First-principles data

Within rVV10, an atomically thin sheet of SnPtS2Se2 (remark: doubtful) is found to have an ionization potential of 6.01 eV.